In4Pt3 (space group R-3m)
functional: r2SCAN
G: 21 GPa
elastic modulus (E): 59 GPa

CoMoSi (space group Pnma)
functional: r2SCAN
bulk modulus: 250 GPa